zinc silicate (Zn2SiO4) [#122], point defect Mo_Si, 1 of 6 replaced; r2SCAN; substitution energy: 4.93 eV
Ta3Mo5 [I4mm], neutral Mo-on-Ta antisite (next to 10 Mo and 4 Ta), 32-atom cell; r2SCAN; density of states N(E) averaged over approximately EF ± 0.4 eV: 0.491 states/eV per atom
Cu2MoCl6 [#146], 2D sheet, 1L nanosheet; rVV10; cleavage energy Ecl: 0.32 J/m^2
PdAuSnSb(11-20) slab [#156], thickness t = 8.4 Å; HSE06; work function: 4.67 eV
Cs2KRbAs6 [#42]; PBEsol; average volume per atom: 36.0 A^3/atom
MgZn2Al2 [#139]; PBEsol; formation energy per atom: -0.02 eV/atom
Bi2Sb2STe5 [Cm], sheet, 1 layer; r2SCAN+D3(BJ); ⟨dNN⟩: 2.940 angstrom; thickness t measured between outermost atomic centres: 7.487 angstrom; cell length a: 4.251 angstrom; cell parameter along the b axis: 7.370 angstrom
Hf2Nb2CN3 [#123], point defect V_N^{0} (next to 4 Hf and 2 Nb), 32 atoms/cell; GAM; density of states N(E) averaged over approximately EF ± 0.4 eV: 0.398 states/eV per atom
A15 Mo3Sn [#223]; PBEsol; density of states N(E) averaged over approximately EF ± 0.4 eV: 0.576 states/eV per atom
PbClI(100) slab [#129], thickness t = 14.2 Å; HISS+SOC; calculated minimum direct band gap: 2.897 eV
GaAlAsSb(11-20) slab [#160], thickness t = 4.2 Å; r2SCAN; valence band maximum below the vacuum level: 5.44 eV
Y3Si, (010) slab, thickness t ≈ 14 Å; BEEF-vdW; work function: 3.10 eV
Fe7Co [P-6m2]; PBEsol; density of states N(E) averaged over approximately EF ± 0.2 eV: 1.292 states/eV per atom; GH: 195.3 GPa; Young's modulus E in the Hill approximation: 487.1 GPa; elastic stiffness coefficient c11: 592.8 GPa; elastic stiffness coefficient c12: 195.0 GPa; elastic stiffness coefficient c13: 164.2 GPa
B2 IrAl, point defect Au_Ir, 1 of 16 replaced; SCAN; density of states N(E) averaged over approximately EF ± 0.4 eV: 0.328 states/eV per atom
Ir2CoGe4 [#12]; SevenNet-l3i5 (machine-learned potential); average volume per atom: 16.5 A^3/atom
Al5PAsSb3 [#160], point defect Zn_Al (next to 3 P and 1 Sb), 1 of 20 replaced; r2SCAN+rVV10; substitution energy: 0.69 eV
Hf3Rh2CuGaAl2 [#38]; r2SCAN; formation energy per atom: -0.76 eV/atom
Ca6Ir6Al2Ga [#71]; vdW-DF-C09 (remark: doubtful: it includes the strain energy of another functional's geometry); formation energy per atom: -0.59 eV/atom
In2GaAl4P7 [#44], point defect Pb_In, 1 of 4 replaced; r2SCAN; cell length a: 3.955 angstrom; cell parameter along the b axis: 27.86 angstrom; unit-cell parameter c: 5.634 angstrom; mean dopant-site bond length (CN = 4): 2.691 angstrom; ΔV/V (per-atom volumes): 1.452 %
ZrAg4, (001) slab, thickness ≈ 14 Å, indexed as {110} in the underlying cubic cell, Au substituted for the outermost Ag; r2SCAN; density of states N(E) averaged over approximately EF ± 0.2 eV: 0.419 states/eV per atom
D03 Cu3Al; r2SCAN+SOC; density of states N(E) averaged over approximately EF ± 0.4 eV: 0.257 states/eV per atom
NbTeBr3 [P2/c], neutral Nb vacancy, 40-atom cell, from the pure elements; r2SCAN+D3(BJ)-ATM (remark: doubtful: it includes the strain energy of another functional's geometry); ΔEf: 3.93 eV
CaRh2GaGe(100) slab [#107], thickness t = 4.2 Å; PBEsol; specific surface energy: 1.57 J/m^2
Zr4TiZn [#65]; PBEsol+DMFT; largest lasting magnetic moment of any d shell in the paramagnetic regime: 0.458 μ_B; max. instantaneous d moment: 1.726 μ_B; quasiparticle mass renormalisation: 1.114